First-principles data

Fm-3m LiCl(100) on Pca21 ZrO2(100) by r2SCAN+rVV10 -> W_sep 1.10 J/m^2, minimum distance across the interface d_min 1.86 angstrom, interface dipole -0.706 eV
CaO2H2(0001) on In6WO12(0001) by r2SCAN+rVV10 -> W_sep 0.415 J/m^2, minimum distance across the interface d_min 1.74 angstrom, interface dipole -1.61 eV
InBr(010) on GeS(100) by r2SCAN+rVV10 -> W_sep 0.366 J/m^2, minimum distance across the interface d_min 3.37 angstrom, interface dipole 0.0372 eV
Cu(111) on CeO2(111) by r2SCAN+rVV10 (remark: this method failed a lab check: work of separation) -> W_sep 1.26 J/m^2
I-4 Zr3Te(110) on F-43m BeTe(110) by r2SCAN+rVV10 (remark: this method failed a lab check: work of separation) -> W_sep 2.34 J/m^2
SrTiO3(100) on TbN(100) by r2SCAN+rVV10 -> W_sep 1.39 J/m^2, minimum distance across the interface d_min 1.99 angstrom, interface dipole 1.47 eV
Ru(0001)–tungsten carbide-structured MoC(10−11) interface by r2SCAN+rVV10 -> W_sep 4.61 J/m^2, work of adhesion (capped at twice the metal surface energy) 4.61 J/m^2, contact angle (CA) 65.0 deg, interlayer distance at the interface 2.08 angstrom
Ca(110) on SrHg(110) by r2SCAN+rVV10 -> W_sep 1.28 J/m^2, minimum distance across the interface d_min 3.15 angstrom, contact potential difference V_CPD -0.0518 eV
NaCl(110) on ZnO(11-20) by r2SCAN+rVV10 -> W_sep 0.685 J/m^2, minimum distance across the interface d_min 2.22 angstrom, interface dipole -1.12 eV
trigonal GeO2(10-10) on Nb2O5(100) by r2SCAN+rVV10 -> W_sep 2.55 J/m^2, minimum distance across the interface d_min 1.75 angstrom, interface dipole -1.06 eV
NaInS2(10-14) on NaHoS2(10-14) by r2SCAN+rVV10 -> W_sep 1.10 J/m^2, minimum distance across the interface d_min 2.67 angstrom, interface dipole 0.401 eV
Au(110) on Ge3N4(10-10) by r2SCAN+rVV10 (remark: this method failed a lab check: work of separation) -> W_sep 1.64 J/m^2
RbLaO2(0001) on Ca4P2O(001), lattice match 2 by r2SCAN+rVV10 -> W_sep 0.173 J/m^2, minimum distance across the interface d_min 3.50 angstrom, interface dipole -0.517 eV
CaF2(111) on BaF2(111) by r2SCAN+rVV10 -> W_sep 0.406 J/m^2, minimum distance across the interface d_min 2.20 angstrom, interface dipole 0.456 eV
Ti2O(0001) on CdZnTe2(100) [zincblende (110)] by r2SCAN+rVV10 (remark: this method failed a lab check: work of separation) -> W_sep 2.10 J/m^2
Fm-3m CoSi2(111) on Fm-3m NaH(100) by r2SCAN+rVV10 (remark: this method failed a lab check: work of separation) -> W_sep 0.748 J/m^2
Ag2BaGeS4(100) on La2O2S(0001) by r2SCAN+rVV10 -> W_sep 0.584 J/m^2, minimum distance across the interface d_min 2.30 angstrom, interface dipole 1.18 eV
Cu3Al(100) on MgBr2(0001) by r2SCAN+rVV10 (remark: this method failed a lab check: work of separation) -> W_sep 0.241 J/m^2
Mo5Ge3(110) on GaF3(10-14) by r2SCAN+rVV10 (remark: this method failed a lab check: work of separation) -> W_sep 1.75 J/m^2
R-3m Bi(0001) on P-3m1 Mg3Sb2(0001) by r2SCAN+rVV10 (remark: this method failed a lab check: work of separation) -> W_sep 0.534 J/m^2
Re(0001)–TaN-terminated TaN(11−21) (ε-TaN type) interface by r2SCAN+rVV10 -> W_sep 3.78 J/m^2, work of adhesion (capped at twice the metal surface energy) 3.78 J/m^2, contact angle (CA) 79.7 deg, interlayer distance at the interface 2.05 angstrom
Fd-3m Co3O4(100) on C2/m Al2O3(100) by r2SCAN+rVV10 -> W_sep 1.31 J/m^2, minimum distance across the interface d_min 1.88 angstrom, interface dipole 0.419 eV
hexagonal BN(0001) on ε-GaSe(0001) by r2SCAN+rVV10 -> W_sep 0.292 J/m^2, minimum distance across the interface d_min 3.47 angstrom, interface dipole -0.186 eV
ThN(100) on Nb3Al2C(100) by r2SCAN+rVV10 -> W_sep 2.65 J/m^2, minimum distance across the interface d_min 1.88 angstrom, contact potential difference V_CPD -1.29 eV